Calculated properties

1. 4H-SiC, substitutional magnesium on the silicon site complexed with substitutional gallium on the silicon site, 4H host, defect with charge -1 and Cs point-group symmetry: RPBE at r2SCAN's lattice (remark: the ground state's spin is unsure) average distance between the defect Mg atom and 4 neighboring C atoms 2.094 angstrom